When La3Au3Al4Ga2 (Cm) (+1.8% shear strain between [001] and [010]) is calculated with DFT (PBEsol), the density of states within about 0.4 eV of the Fermi energy is 0.519 states/eV per atom, the strain energy is 0.627 meV/atom and the tangential stress is 0.504 GPa.
We ran GAM on gallium aluminum phosphide (GaAl$_3$P$_4$) (Pmm2) (-0.75% biaxial strain in the (100) plane) and found that its ε$_s$ is 10.
We ran HSE06 hybrid DFT on Al$_5$In$_2$As$_6$Sb (R3m) and found that its theoretical E$_g$^dir is 0.359 eV.
When body-centered cubic molybdenum (+1.2% uniaxial strain along [001]) is calculated with PET-MAD-S 1.6 (machine-learned potential), the strain energy is 1.722 meV/atom and the tension-positive uniaxial stress is 2.926 GPa.
We ran r2SCAN meta-GGA on Na$_2$GeI$_4$ (I4/mmm) and found that its volume per atom is 39 Å3/atom.
When CrWMo2C2N2 (P-3m1, No. 164) is calculated with MACE-MPA-0 (machine-learned potential), the isotropic shear modulus μ (Hill approximation) is 182.6 GPa, the Hill Young's modulus E$_H$ is 477.7 GPa, the elastic stiffness constant C$_{11}$ is 638.7 GPa, the elastic stiffness constant C$_{12}$ is 274.4 GPa, the elastic stiffness constant C$_{13}$ is 279.5 GPa and the elastic stiffness constant C$_{33}$ is 812.7 GPa.
We ran r2SCAN meta-GGA on magnesium gallium nitride (Mg$_3$GaN$_3$) (P6$_3$/mmc) and found that its conduction-band effective mass is 0.19 m_e.
When InSbF$_6$ (R$\bar{3}$) is calculated with HSE06 hybrid DFT, the volume per atom is 18 Å3/atom.
We ran r2SCAN meta-GGA on ZrMg$_2$GeN$_4$ (P2/m) (remark: doubtful) and found that its conduction-band effective mass is 0.49 m_e.
We ran r2SCAN meta-GGA on Mg5Ir6Al (Immm) and found that its volume per atom is 14 Å3/atom.
We ran r2SCAN meta-GGA on Hf3NbCN3 (Amm2) (-1.5% biaxial strain in the (001) plane, other dimensions held) and found that its ⟨d$_{NN}$⟩ is 2.212 Å, its minimum first-shell coordination distance d$_{min}$ of C is 2.193 Å and its d$_{max}$ from C to its first coordination shell is 2.224 Å.
We ran DFT (PBEsol) on tantalum molybdenum carbide (Ta$_3$MoC$_4$) (I4/mmm) and found that its formation enthalpy is -0.5 eV per atom.